| Crystal | Symmetry | Functional | Remark | Magnetic moment [μB/atom] |
|---|---|---|---|---|
| tetragonal FeGe2 | I4/mcm | vdW-DF-cx | in its own antiferromagnetic order | 0.00 |
| Bi2Fe4O9 | Pbam | r2SCANh | in its own antiferromagnetic order | 0.00 |
| cubic Laves phase LaRh2 | - | PBE0 | - | 0.00 |
| β-pyrochlore CsOs2O6 | - | revPBE+D3 | - | 0.00 |
| cubic Laves phase TaCo2 | - | OFR2 | - | 0.22 |
| ErFeO3 | Pnma | HSEsol | in its own antiferromagnetic order; 4f moments left out | 0.00 |
| tetragonal U3Si | I4/mcm | OFR2 | - | 0.00 |
| cubic MnPd | Pm-3m | HSE06 hybrid DFT | in its own antiferromagnetic order | 0.00 |
| monoclinic Li3NiCoMnO6 | C2 | revPBE+D3 | in its own antiferromagnetic order | 0.00 |
| orthorhombic MgCr2O4 | Cmcm | BEEF-vdW | in its own antiferromagnetic order | 0.00 |
| Heusler Ni2TiAl | - | optB88-vdW | - | 0.00 |
| fcc Ca | Fm-3m | RPBE | - | 0.00 |
| ferberite (FeWO4) | P2/c | HSEsol | in its own antiferromagnetic order | 0.00 |
| USi3 | Pm-3m | vdW-DF2 | - | 0.00 |
| lacunar spinel GaMo4S8 | F-43m | PBE0 | - | 0.08 |
| LaV2Al20 | Fd-3m | BLYP | - | 0.00 |